Simulation summary

At the r2SCAN+rVV10 level, the removal of one surface atom as AlF3(g) on rearranged form of fluorinated α-Al2O3(1-102), with terminal F and bridging F, after replacing 0.8 O per nm² by 2 F each (1.22 nm² cell) (remark: not checked against measurements; a rebuilt layer, which a real surface needn't reach; an upper bound) shows a lowest-energy removal cost among the sites examined, any ligands taken off the surface of 3.22 eV.
At the RPBE//r2SCAN+rVV10 level, the removal of one surface atom as Zr(g) on ZrN(100) surface carrying 19.1 adsorbed sulfur atoms per nm², with no adsorbates beforehand (0.84 nm² cell) (remark: not checked against measurements; a rebuilt layer, which a real surface needn't reach; an upper bound; the slab may be too thin) shows a lowest-energy removal cost among the sites examined, any ligands taken off the surface of 10.33 eV.
According to RPBE//r2SCAN+rVV10, the removal of one surface atom as RhCl3(g) on Cl adsorbed on clean Rh(111), coverage 12.1 nm⁻² (0.75 nm² cell) (remark: not checked against measurements; a rebuilt layer, which a real surface needn't reach; an upper bound; r2SCAN+rVV10's magnetism here may be an artefact) has a lowest-energy removal cost among the sites examined, any ligands taken off the surface of 1.21 eV.
According to HSE06//r2SCAN+rVV10, the removal of one surface atom as CCl2(g) on Cl adsorbed on clean diamond C(100)-2×1 with unbuckled dimers, 4.0 atoms/nm² (1.01 nm² cell) (remark: not checked against measurements; an upper bound; r2SCAN+rVV10's magnetism here may be an artefact) has a lowest-energy removal cost among the sites examined, any ligands taken off the surface of 9.04 eV.
According to r2SCAN+rVV10, the removal of one surface atom as PBr3(g) on InP(110) surface carrying 8.2 adsorbed bromine atoms per nm², with no adsorbates beforehand (1.47 nm² cell) (remark: not checked against measurements; a rebuilt layer, which a real surface needn't reach; an upper bound) has a lowest-energy removal cost among the sites examined, any ligands taken off the surface of 4.36 eV.
According to RPBE//r2SCAN+rVV10, the removal of one surface atom as H2O(g) on initially clean m-WO₃(001) with an adsorbed HBr density of 2.8 × 10¹⁴ cm⁻² (1.08 nm² cell) (remark: not checked against measurements; an upper bound) has a lowest-energy removal cost among the sites examined, any ligands taken off the surface of 0.40 eV.
At the r2SCAN+rVV10 level, the removal of one surface atom as Pd(g) on initially bare Pd(111), after adsorbing 22.9 F per nm² (0.79 nm² cell) (remark: not checked against measurements; a rebuilt layer, which a real surface needn't reach; an upper bound; r2SCAN+rVV10's magnetism here may be an artefact) shows a lowest-energy removal cost among the sites examined, any ligands taken off the surface of 4.51 eV.
According to RPBE//r2SCAN+rVV10, the removal of one surface atom as Ru(g) on initially bare Ru(10-10), after adsorbing 8.7 S per nm² (0.92 nm² cell) (remark: not checked against measurements; an upper bound; r2SCAN+rVV10's magnetism here may be an artefact) has a lowest-energy removal cost among the sites examined, any ligands taken off the surface of 7.83 eV.
At the r2SCAN+rVV10 level, the removal of one surface atom as IrO2(g) on O adsorbed on clean Ir(111), coverage 5.2 nm⁻² (0.76 nm² cell) (remark: not checked against measurements; an upper bound) shows a lowest-energy removal cost among the sites examined, any ligands taken off the surface of 7.12 eV.
According to HSE06//r2SCAN+rVV10, the removal of one surface atom as SnF4(g) on previously adsorbate-free (110) face of rutile-structure SnO₂ in which 2 fluorine atoms take the place of each of 4.7 oxygen atoms per nm² (1.29 nm² cell) (remark: not checked against measurements; an upper bound; sensitive to the slab's thickness) has a lowest-energy removal cost among the sites examined, any ligands taken off the surface of 5.83 eV.
At the rev-vdW-DF2//r2SCAN+rVV10 level, the removal of one surface atom as CuBr2(g) on initially bare Cu(111), after adsorbing 18.2 Br per nm² (0.66 nm² cell) (remark: not checked against measurements; a lower structure may exist; a rebuilt layer, which a real surface needn't reach; an upper bound) shows a lowest-energy removal cost among the sites examined, any ligands taken off the surface of 1.34 eV.
According to RPBE//r2SCAN+rVV10, the removal of one surface atom as NbCl(g) on formerly bare NbN(100) after exchanging 1.3 N per nm² for Cl at 3 Cl per N (0.78 nm² cell) (remark: not checked against measurements; an upper bound) has a lowest-energy removal cost among the sites examined, any ligands taken off the surface of 6.66 eV.
According to rev-vdW-DF2//r2SCAN+rVV10, the removal of one surface atom as Ge(g) on O/H:Ge(100)-(2×1) (one H on every dimer atom, 0.8 O nm⁻²) (1.28 nm² cell) (remark: not checked against measurements; an upper bound) has a lowest-energy removal cost among the sites examined, any ligands taken off the surface of 4.71 eV.
According to r2SCAN+rVV10, the removal of one surface atom as GaF3(g) on rearranged form of bare β-Ga2O3(010), after replacing 7.3 O per nm² by 2 F each (1.37 nm² cell) (remark: not checked against measurements; a rebuilt layer, which a real surface needn't reach; an upper bound) has a lowest-energy removal cost among the sites examined, any ligands taken off the surface of 3.83 eV.
At the r2SCAN+rVV10 level, the removal of one surface atom as CCl4(g) on 4H-SiC(0001) (top Si atoms each bonded to one H) after replacing 12.2 H/nm² with Cl (0.98 nm² cell) (remark: not checked against measurements; a rebuilt layer, which a real surface needn't reach; an upper bound; on the hexagonally stacked one of this polytype's two terraces) shows a lowest-energy removal cost among the sites examined, any ligands taken off the surface of 11.61 eV.
At the r2SCAN+rVV10 level, the removal of one surface atom as AuH(g) on initially bare Au(100), after adsorbing 3.0 H per nm² (1.34 nm² cell) (remark: not checked against measurements; an upper bound) shows a lowest-energy removal cost among the sites examined, any ligands taken off the surface of 3.24 eV.